{"compound": "C6H4N2S3", "space_group": "#9", "method": "r2SCAN+rVV10", "n-type DOS effective mass [m_0]": 6.6, "effective density of states in the conduction band at 300 K [cm^-3]": 4.3e+20, "energy of the next conduction band above the lowest one [eV]": 0.00, "mh* [m_0]": 9.6, "valence band DOS mass [m_0]": 13, "effective density of states at the valence band edge at 300 K [cm^-3]": 1.2e+21}
{"compound": "hafnium niobium nitride Hf4NbN5", "space_group": "#87", "method": "r²SCAN", "mean atomic volume [Å^3/atom]": 11.4}